First-principles data

Compound & Functional & Remark & Result \\
\hline
PbF$_2$(111) (Fm$\bar{3}$m)/InP(111)B (F$\bar{4}$3m) junction, lattice match 2 & r2SCAN+rVV10 & - & W$_{sep}$ 0.497 J/m2; shortest interatomic distance across the interface 2.26 angstrom; interfacial dipole -0.445 eV \\
Pd(100) (Fm$\bar{3}$m)/TaN(10$\bar{1}$0) (P$\bar{6}$m2) junction & r2SCAN+rVV10 & - & W$_{sep}$ 2.61 J/m2; shortest interatomic distance across the interface 2.04 angstrom; contact potential -0.249 eV \\
Im-3m Fe(110) on Fm-3m Li2O(111) & r2SCAN+rVV10 & this method failed a lab check: work of separation & W$_{sep}$ 0.646 J/m2 \\
VN(100) (Fm$\bar{3}$m)/WB$_2$(10$\bar{1}$2) (P6$_3$/mmc) junction & r2SCAN+rVV10 & - & W$_{sep}$ 2.87 J/m2; shortest interatomic distance across the interface 1.95 angstrom; contact potential -1.16 eV \\
Ag(111) on CaSnO3(001) (orthorhombic perovskite structure) & r2SCAN+rVV10 & this method failed a lab check: a work of adhesion's change between two substrates & W$_{sep}$ 1.00 J/m2; W$_{ad}$ (capped at 2γ_metal) 1.00 J/m2; wetting angle 101 degrees \\
PdCoO$_2$(01$\bar{1}$5) (R$\bar{3}$m)/NdTe(100) (Fm$\bar{3}$m) junction & r2SCAN+rVV10 & - & W$_{sep}$ 2.45 J/m2; shortest interatomic distance across the interface 2.20 angstrom; contact potential 2.66 eV \\
Ba$_4$Ta$_2$O$_9$(0001) (P6$_3$/m)/Ba$_5$Ta$_4$O$_{15}$(0001) (P$\bar{3}$m1) junction & r2SCAN+rVV10 & - & W$_{sep}$ 1.16 J/m2; shortest interatomic distance across the interface 2.53 angstrom; interfacial dipole -1.78 eV \\
I4/mcm Cr5B3(101) on I-42d ZnSnP2(100) & r2SCAN+rVV10 & this method failed a lab check: work of separation & W$_{sep}$ 3.03 J/m2 \\
Fm-3m KBr(100) on C2/m SrBi2O4(100) & r2SCAN+rVV10 & - & W$_{sep}$ 0.208 J/m2; shortest interatomic distance across the interface 3.10 angstrom; interfacial dipole -0.0493 eV \\
P42/mnm TiO2(101) on R-3m CdCN2(01-12), fit 2 & r2SCAN+rVV10 & - & W$_{sep}$ 0.796 J/m2; shortest interatomic distance across the interface 2.15 angstrom; interfacial dipole 0.887 eV \\
CoSi$_2$(111) (Fm$\bar{3}$m)/BN(0001) (P6$_3$/mmc) junction & r2SCAN+rVV10 & this method failed a lab check: work of separation & W$_{sep}$ 0.372 J/m2 \\
Fm-3m Ag(110) on Fm-3m PbF2(111), fit 2 & r2SCAN+rVV10 & this method failed a lab check: work of separation & W$_{sep}$ 0.563 J/m2 \\
Pm-3m PrCd(110) on Pm-3m TiRe(110) & r2SCAN+rVV10 & - & W$_{sep}$ 3.05 J/m2; shortest interatomic distance across the interface 2.87 angstrom; contact potential -1.17 eV \\
TiO$_2$(100) (P4$_2$/mnm)/Zn$_2$V$_2$O$_7$(110) (C2/m) junction, lattice match 2 & r2SCAN+rVV10 & - & W$_{sep}$ 0.904 J/m2; shortest interatomic distance across the interface 1.88 angstrom; interfacial dipole 0.118 eV \\
Na$_2$S(110) (Fm$\bar{3}$m)/InSb(110) (F$\bar{4}$3m) junction & r2SCAN+rVV10 & - & W$_{sep}$ 0.809 J/m2; shortest interatomic distance across the interface 2.67 angstrom; interfacial dipole -1.57 eV \\
LiF(100) (Fm$\bar{3}$m)/BaTiO$_3$(100) (Amm2) junction & r2SCAN+rVV10 & - & W$_{sep}$ 1.39 J/m2; shortest interatomic distance across the interface 2.09 angstrom; interfacial dipole -0.724 eV \\
Ti$_2$O(0001) (P$\bar{3}$m1)/C(0001) (P6$_3$/mmc) junction & r2SCAN+rVV10 & - & W$_{sep}$ 2.19 J/m2; shortest interatomic distance across the interface 2.20 angstrom; contact potential 0.386 eV \\
BiGaO$_3$(001) (Pcca)/ZrO$_2$(100) (P4$_2$/nmc) junction & r2SCAN+rVV10 & - & W$_{sep}$ 1.28 J/m2; shortest interatomic distance across the interface 2.09 angstrom; interfacial dipole 0.495 eV \\
BaSnO$_3$(100) (Pm$\bar{3}$m)/MgSb$_2$O$_6$(100) (P4$_2$/mnm) junction & r2SCAN+rVV10 & - & W$_{sep}$ 1.57 J/m2; shortest interatomic distance across the interface 1.90 angstrom; interfacial dipole -2.16 eV \\
MoB(001) (I4$_1$/amd)/HfSi$_2$(010) (Cmcm) junction & r2SCAN+rVV10 & - & W$_{sep}$ 3.77 J/m2; shortest interatomic distance across the interface 2.00 angstrom; contact potential 0.444 eV \\
BaSnO$_3$(100) (Pm$\bar{3}$m)/InP(100) (F$\bar{4}$3m) junction, lattice match 2 & r2SCAN+rVV10 & - & W$_{sep}$ 1.48 J/m2; shortest interatomic distance across the interface 2.16 angstrom; interfacial dipole -0.238 eV \\
MgI$_2$(0001) (P$\bar{3}$m1)/AlF$_3$(01$\bar{1}$2) (R$\bar{3}$c) junction & r2SCAN+rVV10 & - & W$_{sep}$ 0.161 J/m2; shortest interatomic distance across the interface 3.20 angstrom; interfacial dipole -0.0681 eV \\
V(110) (Im$\bar{3}$m)/WC(10$\bar{1}$0) (P$\bar{6}$m2) junction & r2SCAN+rVV10 & - & W$_{sep}$ 7.07 J/m2; shortest interatomic distance across the interface 1.87 angstrom; contact potential -0.473 eV \\
GeSe(001) (Pnma)/HfPdSn(110) (F$\bar{4}$3m) junction & r2SCAN+rVV10 & - & W$_{sep}$ 1.66 J/m2; shortest interatomic distance across the interface 2.48 angstrom; interfacial dipole 0.0291 eV \\
Li$_2$S(110) (Fm$\bar{3}$m)/ZrOS(110) (P2$_1$3) junction & r2SCAN+rVV10 & - & W$_{sep}$ 1.31 J/m2; shortest interatomic distance across the interface 1.91 angstrom; interfacial dipole -0.993 eV \\
Au(100) (Fm$\bar{3}$m)/NaYS$_2$(10$\bar{1}$4) (R$\bar{3}$m) junction, lattice match 2 & r2SCAN+rVV10 & this method failed a lab check: work of separation & W$_{sep}$ 0.937 J/m2 \\
LiF(100) (Fm$\bar{3}$m)/TaBO$_4$(110) (I4$_1$/amd) junction & r2SCAN+rVV10 & - & W$_{sep}$ 0.548 J/m2; shortest interatomic distance across the interface 1.92 angstrom; interfacial dipole -1.98 eV \\
Fm-3m RbF(100) on Pm-3m ScF3(100) & r2SCAN+rVV10 & - & W$_{sep}$ 0.872 J/m2; shortest interatomic distance across the interface 1.94 angstrom; interfacial dipole -2.13 eV \\
HgF$_2$(111) (Fm$\bar{3}$m)/InVO$_4$(010) (Cmcm) junction, lattice match 2 & r2SCAN+rVV10 & - & W$_{sep}$ 1.38 J/m2; shortest interatomic distance across the interface 2.05 angstrom; interfacial dipole -1.45 eV \\
Cu(110) (Fm$\bar{3}$m)/AlGaN$_2$(100) (Pmc2$_1$) [wurtzite (11-20)] junction, lattice match 3 & r2SCAN+rVV10 & this method failed a lab check: work of separation & W$_{sep}$ 1.90 J/m2 \\
Bi$_2$MoO$_6$(120) (Pca2$_1$)/Ca$_2$GeO$_4$(100) (Pnma) junction & r2SCAN+rVV10 & - & W$_{sep}$ 0.918 J/m2; shortest interatomic distance across the interface 2.13 angstrom; interfacial dipole 2.22 eV \\
Si$_3$N$_4$(0001) (P6$_3$/m)/GaP(111)B (F$\bar{4}$3m) junction & r2SCAN+rVV10 & - & W$_{sep}$ 2.41 J/m2; shortest interatomic distance across the interface 2.02 angstrom; interfacial dipole 0.612 eV \\